Calculated properties

Crystal, Symmetry, System, Theory, Remark, Result
GaNiAgF6, #163, -, DFT (r2SCAN), -, maximum local spin moment 1.780 μ_B
Mn3CrNaO8, #2, -, DFT (PBE), -, maximum local spin moment 2.908 μ_B
NiMgO2, #12, +0.75% biaxial strain in the (001) plane, DFT (PBE), doubtful, maximum local spin moment 1.451 μ_B; E_strain 1.072 meV/atom; average of the two in-plane principal stresses (tension taken as positive) 2.437 GPa
MnAgGeO4, #180, -, PBE+U, -, maximum local spin moment 3.900 μ_B